{"formula": "elementary step HCl* → Cl* + H* on the Si-terminated TaSi2(10-12) surface bearing 9.2 pre-adsorbed Cl per nm²", "case": "lateral cell area: 1.53 nm²", "xc": "harmonic transition-state theory on rev-vdW-DF2", "remark": "this method missed its lab check on clean surfaces' barriers; the surface itself rearranges; the layer has a lower arrangement that the search missed; the layer rearranges into a higher form than its reference, and a lower one may exist; may include a further rebuilding of the surface; the layer is metastable", "log10 of the forward rate constant in s⁻¹ (200 °C)": -1.5, "log10 of the forward rate constant in s⁻¹ (300 °C)": 0.8, "log10 of the forward rate constant in s⁻¹ (400 °C)": 2.4}
{"formula": "HfSiO4", "sg": "I41/amd", "case": "Ti on Hf's site, net spin 1 μB at charge -1 and 2 μB at charge -2", "xc": "DD-r2SCAN + one-dimensional multiphonon theory with HSE06 coupling", "remark": "the carrier changes its orbital on the way; from an extrapolated curve; the repulsion is overstated; such values missed their lab check badly, and real capture can be far faster", "direct multiphonon capture cross-section at 300 K (electron capture at charge -1) [cm²]": 1.1e-19}
{"formula": "amorphous In-Zn oxide (In:Zn = 5:1)", "case": "In atom (bonded to 6 O; 2.88 Å from the defect) at an O vacancy (charge +2; the missing O was bonded to 4 In; nearest metals In at 2.0 Å, In at 2.5 Å, In at 2.9 Å, In at 3.0 Å and Zn at 3.2 Å)", "xc": "r²SCAN", "remark": "not checked against measurements; a learned potential made the glass; includes a lasting rearrangement of the glass; without the cell's charged background, about 0.2 eV higher per unit of positive charge; with the core hole its sign may differ", "initial-state In 1s binding-energy shift (relative to its element's mean in the defect-free film) [eV]": -0.27, "initial-state In 1s binding-energy shift (relative to the same atom without the defect) [eV]": -0.37}
{"formula": "hydroxylated anatase-phase TiO2 (001), terminal OH site density 4.7 per nm²", "case": "reaction O-H* + O-Ti(OMe)3* → (O)2Ti(OMe)2* + MeOH (later ligand exchange; following O-H* + Ti(OMe)4 → O-Ti(OMe)3* + MeOH; the grafted Ti is bonded to one O and one OH of the surface), lateral cell area of 1.28 nm²", "xc": "r2SCAN+rVV10", "zero-point correction to the activation barrier [eV]": -0.05}
{"formula": "corundum (Al2O3)", "case": "carbon-zinc pair (C_Al–Zn_Al), charge +1, C1 symmetry, local vibrational mode: the 2nd highest of 3", "xc": "r²SCAN", "share of the mode's kinetic energy (on the defect's C)": 0.75, "share of the mode's kinetic energy (on an O 1.30 Å from the defect's C, the higher in share of 2 such)": 0.11, "share of the mode's kinetic energy (on an O 1.30 Å from the defect's C, the lower in share of 2 such)": 0.10, "angle of the motion from the c axis (for the defect's C) [degrees]": 90}
{"formula": "non-crystalline Ga-Zn oxide of metal composition Ga:Zn = 1:1", "case": "Ga atom (bonded to 5 O at 1.86 to 1.99 Å), pristine, quenched model 8", "xc": "r²SCAN", "remark": "such values missed their lab check; a learned potential made the glass", "quadrupole coupling C_Q of ⁷¹Ga [MHz]": 11.0, "field-gradient asymmetry η": 0.85}
{"formula": "a free-standing (112) film of 8 cation layers cut from tetragonal (P42/nmc) Hf0.5Zr0.5O2", "case": "indexed on a 3.6 × 3.6 × 5.2 Å cell, Hf and Zr in alternate planes, with 1 NH3 taken up on each face per 37 Å² cell", "xc": "r2SCAN+rVV10", "remark": "not checked against measurements; it may have no barrier to the lower form; rough, as the bare film leaves this phase; only metastable", "energy change from the bare film (per NH3 taken up, negative if favorable) [eV]": -1.285}
{"formula": "fluorinated monoclinic HfO2(-111), with 18.3 F per nm²", "case": "one impact of a neutral 25 eV Ar atom, incident at 75° from the normal, on a line that passes 0.66 Å from F 1.8 Å above the top and 1.29 Å from F 1.0 Å above the top, slab at 0 K, depths below the host's highest atom, negative above it", "xc": "r2SCAN molecular dynamics", "remark": "one trajectory, not a mean", "gain in potential energy (at 167.7 fs) [eV]": 5.09, "gain in potential energy (at 209.7 fs) [eV]": 5.65}